Simulation summary

Q: What does WC give for MoPt2-type VPt2 (space group Immm) (+2% biaxial strain in the (001) plane, other dimensions held)?
A: The density of states within about 0.2 eV of the Fermi energy is 0.759 states/eV per atom and the avg. Fermi velocity vF is 4.270 10⁵ m/s.

Q: What does hybrid DFT (HSE06) give for V3In (space group Cmmm)?
A: The density of states within about 0.2 eV of the Fermi energy is 0.812 states/eV per atom and the avg. Fermi velocity vF is 3.394 10⁵ m/s.